Formula	Space group	System	Functional	Displacement of surface zinc atoms away from the middle of the slab [Å]
Zn$_{3}$BeS$_{4}$(001) surface	#121	half a plane of Zn termination above 2 S	DFT (r2SCAN)	-1.03